Computed values

An O atom (neighbours In at 2.09 Å (which has 5 O), In at 2.16 Å (6 O), In at 2.19 Å (6 O); 3.59 Å from the defect) at an O vacancy (charge +2; the missing O was bonded to 2 In and 1 Ga; nearest metals Ga at 2.4 Å, In at 2.6 Å, Ga at 3.2 Å, In at 3.3 Å and Zn at 3.4 Å) in amorphous 3:1:2 indium-gallium-zinc oxide was studied in r2SCAN with half a core hole (remark: such values missed their lab check; a learned potential made the glass), where its shift of the onset of the O K-edge absorption (relative to the same atom without the defect) equals 0.30 eV and its shift of the centroid of the O K-edge absorption (relative to the same atom without the defect) equals 0.00 eV.
An O atom (neighbours Zn at 2.00 Å (which has 3 O), In at 2.06 Å (5 O), In at 2.11 Å (5 O); 2.92 Å from the defect) at an O vacancy (charge 0; the missing O was bonded to 3 In and 1 Zn; nearest metals Zn at 1.8 Å, In at 1.9 Å, In at 2.1 Å, In at 2.2 Å and In at 3.6 Å) in amorphous 2:1:1 indium-gallium-zinc oxide was studied in r2SCAN with half a core hole (remark: such values missed their lab check; a learned potential made the glass; includes a lasting rearrangement of the glass), where its shift of the onset of the O K-edge absorption (relative to the same atom without the defect) equals -1.35 eV and its shift of the centroid of the O K-edge absorption (relative to the same atom without the defect) equals -0.18 eV.
An O atom (neighbours Ga at 1.89 Å (which has 3 O), Zn at 1.98 Å (4 O), Zn at 2.06 Å (5 O), Zn at 2.08 Å (5 O); 2.72 Å from the defect) at an O vacancy (charge 0; the missing O was bonded to 3 Ga; nearest metals Ga at 1.4 Å, Ga at 1.6 Å, Ga at 3.3 Å, Zn at 3.3 Å and Zn at 3.3 Å) in amorphous 1:3:2 indium-gallium-zinc oxide was studied in r2SCAN with a full core hole (remark: such values missed their lab check; a learned potential made the glass), where its shift of the onset of the O K-edge absorption (relative to the same atom without the defect) equals -0.30 eV and its shift of the centroid of the O K-edge absorption (relative to the same atom without the defect) equals 0.14 eV.
An O atom (neighbours Zn at 2.04 Å (which has 4 O), Zn at 2.07 Å (4 O), In at 2.15 Å (5 O), In at 2.21 Å (6 O); 2.74 Å from the defect) at an O vacancy (charge 0; the missing O was bonded to 2 In and 2 Zn; nearest metals Zn at 1.6 Å, In at 2.0 Å, Zn at 2.1 Å, In at 2.3 Å and Zn at 3.4 Å) in indium zinc oxide (amorphous, 1 In per 1 Zn) was studied in LAK with a full core hole on r2SCAN geometries (remark: such values missed their lab check; a learned potential made the glass; it may ionize in a larger cell), where its shift of the onset of the O K-edge absorption (relative to the same atom without the defect) equals -0.36 eV and its shift of the centroid of the O K-edge absorption (relative to the same atom without the defect) equals -0.17 eV.
An O atom (neighbours In at 2.08 Å (which has 4 O), In at 2.09 Å (5 O), In at 2.63 Å (6 O); 3.28 Å from the defect) at an O vacancy (charge 0; the missing O was bonded to 3 In and 1 Ga; nearest metals In at 1.9 Å, In at 2.2 Å, In at 2.5 Å, Ga at 3.1 Å and Ga at 3.5 Å) in indium gallium oxide (amorphous, 3 In per 1 Ga) was studied in r2SCAN with half a core hole (remark: such values missed their lab check; a learned potential made the glass; it may ionize in a larger cell; includes a lasting rearrangement of the glass), where its shift of the onset of the O K-edge absorption (relative to the same atom without the defect) equals -1.16 eV and its shift of the centroid of the O K-edge absorption (relative to the same atom without the defect) equals -0.07 eV.
Within r2SCAN with a full core hole, an O atom (of a hydroxyl; neighbours Zn at 2.12 Å (which has 4 O), In at 2.22 Å (6 O), In at 2.23 Å (5 O); H at 0.975 Å; 0.97 Å from the defect) at interstitial H (charge +1; as a hydroxyl; nearest metals In at 2.5 Å, Zn at 2.6 Å, In at 2.8 Å, In at 2.8 Å and Zn at 2.8 Å) in amorphous In-Ga-Zn oxide (In:Ga:Zn = 3:1:1) (remark: such values missed their lab check; a learned potential made the glass; includes a lasting rearrangement of the glass) is found to have a shift of the onset of the O K-edge absorption (relative to the same atom without the defect) of 2.33 eV and a shift of the centroid of the O K-edge absorption (relative to the same atom without the defect) of 1.06 eV.
Within r2SCAN with half a core hole, an O atom (of a hydroxyl; neighbours Zn at 2.03 Å (which has 4 O), Zn at 2.11 Å (4 O), Zn at 2.12 Å (4 O); H at 0.971 Å; 0.97 Å from the defect) at interstitial H (charge +1; as a hydroxyl; nearest metals Zn at 2.5 Å, Zn at 2.6 Å, Zn at 2.6 Å, In at 2.7 Å and In at 3.2 Å) in amorphous InGaZnO4 of low density (5.24 g/cm³) (remark: such values missed their lab check; a learned potential made the glass; includes a lasting rearrangement of the glass) is found to have a shift of the onset of the O K-edge absorption (relative to the same atom without the defect) of 2.28 eV and a shift of the centroid of the O K-edge absorption (relative to the same atom without the defect) of 1.42 eV.
Within r2SCAN with half a core hole, an O atom (neighbours Zn at 1.83 Å (which has 3 O), Ga at 1.85 Å (4 O), Zn at 1.95 Å (5 O); 3.48 Å from the defect) at an O vacancy (charge +2; the missing O was bonded to 1 Ga and 2 Zn; nearest metals Zn at 2.4 Å, Zn at 2.5 Å, Ga at 3.0 Å, Zn at 3.6 Å and Zn at 3.6 Å) in amorphous 1:1:2 indium-gallium-zinc oxide (remark: such values missed their lab check; a learned potential made the glass) is found to have a shift of the onset of the O K-edge absorption (relative to the same atom without the defect) of -0.55 eV and a shift of the centroid of the O K-edge absorption (relative to the same atom without the defect) of 0.14 eV.
Within r2SCAN with half a core hole, an O atom (neighbours In at 2.08 Å (which has 5 O), Zn at 2.12 Å (5 O), Zn at 2.15 Å (4 O), In at 2.21 Å (5 O); 2.87 Å from the defect) at an O vacancy (charge +2; the missing O was bonded to 2 In and 2 Zn; nearest metals In at 1.6 Å, Zn at 2.8 Å, In at 2.8 Å, Zn at 3.2 Å and Zn at 3.2 Å) in indium zinc oxide (amorphous, 1 In per 3 Zn) (remark: such values missed their lab check; a learned potential made the glass; includes a lasting rearrangement of the glass) is found to have a shift of the onset of the O K-edge absorption (relative to the same atom without the defect) of -0.62 eV and a shift of the centroid of the O K-edge absorption (relative to the same atom without the defect) of -0.22 eV.
Within LAK with a full core hole on r2SCAN geometries, an O atom (neighbours Ga at 1.87 Å (which has 5 O), Ga at 1.89 Å (5 O), Ga at 1.89 Å (4 O); 2.71 Å from the defect) at an O vacancy (charge +2; the missing O was bonded to 3 Ga; nearest metals Ga at 1.9 Å, Ga at 2.1 Å, Ga at 2.3 Å, Ga at 3.0 Å and Ga at 3.1 Å) in non-crystalline Ga2O3 (remark: such values missed their lab check; a learned potential made the glass; includes a lasting rearrangement of the glass) is found to have a shift of the onset of the O K-edge absorption (relative to the same atom without the defect) of -0.32 eV and a shift of the centroid of the O K-edge absorption (relative to the same atom without the defect) of 0.13 eV.
An O atom (neighbours Zn at 2.00 Å (which has 4 O), In at 2.17 Å (6 O), In at 2.17 Å (5 O), In at 2.20 Å (5 O); 2.75 Å from the defect) at an O vacancy (charge +2; the missing O was bonded to 3 In and 1 Zn; nearest metals In at 2.3 Å, In at 2.3 Å, Zn at 2.6 Å, In at 2.6 Å and In at 3.7 Å) in amorphous 5:1:3 indium-gallium-zinc oxide was studied in r2SCAN with half a core hole (remark: such values missed their lab check; a learned potential made the glass), where its shift of the onset of the O K-edge absorption (relative to the same atom without the defect) equals -0.61 eV and its shift of the centroid of the O K-edge absorption (relative to the same atom without the defect) equals -0.14 eV.
Within r2SCAN with half a core hole, an O atom (neighbours Zn at 1.90 Å (which has 3 O), Ga at 1.93 Å (5 O), In at 2.16 Å (4 O); 2.15 Å from the defect) at an O vacancy (charge +2; the missing O was bonded to 1 In and 3 Zn; nearest metals In at 1.6 Å, Zn at 2.5 Å, Zn at 2.5 Å, Zn at 2.7 Å and Ga at 3.0 Å) in amorphous 1:1:4 indium-gallium-zinc oxide (remark: such values missed their lab check; a learned potential made the glass) is found to have a shift of the onset of the O K-edge absorption (relative to the same atom without the defect) of -0.66 eV and a shift of the centroid of the O K-edge absorption (relative to the same atom without the defect) of -0.07 eV.
Within r2SCAN with a full core hole, an O atom (neighbours Ga at 1.89 Å (which has 4 O), In at 2.08 Å (4 O), In at 2.18 Å (5 O); 2.12 Å from the defect) at an O vacancy (charge +2; the missing O was bonded to 2 In and 1 Ga; nearest metals In at 2.2 Å, In at 2.4 Å, Ga at 2.8 Å, Ga at 3.1 Å and Ga at 3.4 Å) in amorphous In-Ga oxide (In:Ga = 1:1) (remark: such values missed their lab check; a learned potential made the glass; includes a lasting rearrangement of the glass) is found to have a shift of the onset of the O K-edge absorption (relative to the same atom without the defect) of -0.31 eV and a shift of the centroid of the O K-edge absorption (relative to the same atom without the defect) of 0.19 eV.
An O atom (neighbours Zn at 1.87 Å (which has 4 O), In at 2.03 Å (5 O), In at 2.14 Å (6 O); 2.9 Å from the defect) at an O vacancy (charge +2; the missing O was bonded to 2 In and 1 Ga; nearest metals In at 2.2 Å, Ga at 2.5 Å, Zn at 3.2 Å, Zn at 3.3 Å and In at 3.3 Å) in amorphous In-Ga-Zn oxide (In:Ga:Zn = 5:1:6) was studied in LAK with a full core hole on r2SCAN geometries (remark: such values missed their lab check; a learned potential made the glass; includes a lasting rearrangement of the glass), where its shift of the onset of the O K-edge absorption (relative to the same atom without the defect) equals -0.46 eV and its shift of the centroid of the O K-edge absorption (relative to the same atom without the defect) equals 0.12 eV.
Within r2SCAN with a full core hole, an O atom (of a hydroxyl; neighbours In at 2.17 Å (which has 6 O), In at 2.35 Å (6 O); H at 0.995 Å; 0.99 Å from the defect) at interstitial H (charge +1; as a hydroxyl; nearest metals In at 2.4 Å, In at 2.4 Å, In at 2.8 Å, In at 2.9 Å and In at 3.3 Å) in non-crystalline In2O3 (remark: such values missed their lab check; a learned potential made the glass) is found to have a shift of the onset of the O K-edge absorption (relative to the same atom without the defect) of 1.62 eV and a shift of the centroid of the O K-edge absorption (relative to the same atom without the defect) of 1.51 eV.
Within r2SCAN with a full core hole, an O atom (neighbours Ga at 1.85 Å (which has 4 O), In at 2.04 Å (5 O), In at 2.22 Å (5 O); 2.87 Å from the defect) at an O vacancy (charge +2; the missing O was bonded to 3 In; nearest metals In at 2.3 Å, In at 2.5 Å, In at 3.0 Å, In at 3.2 Å and In at 3.5 Å) in amorphous In-Ga-Zn oxide (In:Ga:Zn = 10:1:1) (remark: such values missed their lab check; a learned potential made the glass) is found to have a shift of the onset of the O K-edge absorption (relative to the same atom without the defect) of -0.49 eV and a shift of the centroid of the O K-edge absorption (relative to the same atom without the defect) of 0.03 eV.
An O atom (neighbours Ga at 1.85 Å (which has 4 O), Ga at 1.93 Å (5 O), In at 2.23 Å (5 O); 2.57 Å from the defect) at an O vacancy (charge 0; the missing O was bonded to 1 In, 1 Ga and 1 Zn; nearest metals Zn at 1.7 Å, In at 1.8 Å, Ga at 2.4 Å, Zn at 2.9 Å and In at 3.2 Å) in amorphous 2:1:2 indium-gallium-zinc oxide was studied in LAK with a full core hole on r2SCAN geometries (remark: such values missed their lab check; a learned potential made the glass), where its shift of the onset of the O K-edge absorption (relative to the same atom without the defect) equals -0.29 eV and its shift of the centroid of the O K-edge absorption (relative to the same atom without the defect) equals -0.17 eV.
An O atom (neighbours In at 2.14 Å (which has 5 O), In at 2.18 Å (5 O), In at 2.22 Å (4 O), In at 2.23 Å (5 O); 2.48 Å from the defect) at an O vacancy (charge 0; the missing O was bonded to 3 In; nearest metals In at 1.5 Å, In at 1.9 Å, In at 2.9 Å, In at 3.5 Å and In at 3.7 Å) in amorphous 4:1:1 indium-gallium-zinc oxide was studied in LAK with a full core hole on r2SCAN geometries (remark: such values missed their lab check; a learned potential made the glass; the structure isn't a minimum in HSE06), where its shift of the onset of the O K-edge absorption (relative to the same atom without the defect) equals -0.38 eV and its shift of the centroid of the O K-edge absorption (relative to the same atom without the defect) equals -0.24 eV.
An O atom (neighbours Ga at 1.81 Å (which has 4 O), In at 2.10 Å (5 O), In at 2.19 Å (6 O); 2.87 Å from the defect) at an O vacancy (charge +2; the missing O was bonded to 1 In, 1 Ga and 1 Zn; nearest metals Zn at 2.1 Å, Ga at 2.7 Å, In at 2.9 Å, Zn at 3.4 Å and Ga at 3.5 Å) in amorphous In-Ga-Zn oxide (In:Ga:Zn = 1:2:1) was studied in r2SCAN with half a core hole (remark: such values missed their lab check; a learned potential made the glass; includes a lasting rearrangement of the glass), where its shift of the onset of the O K-edge absorption (relative to the same atom without the defect) equals -0.24 eV and its shift of the centroid of the O K-edge absorption (relative to the same atom without the defect) equals -0.08 eV.
An O atom (of a hydroxyl; neighbours Ga at 1.85 Å (which has 5 O), Ga at 2.04 Å (5 O); H at 0.982 Å; 0.98 Å from the defect) at interstitial H (charge +1; as a hydroxyl; nearest metals Zn at 2.4 Å, Ga at 2.4 Å, Ga at 2.5 Å, Ga at 2.5 Å and Zn at 2.6 Å) in amorphous 1:3:6 indium-gallium-zinc oxide was studied in LAK with a full core hole on r2SCAN geometries (remark: such values missed their lab check; a learned potential made the glass; includes a lasting rearrangement of the glass), where its shift of the onset of the O K-edge absorption (relative to the same atom without the defect) equals 2.30 eV and its shift of the centroid of the O K-edge absorption (relative to the same atom without the defect) equals 0.98 eV.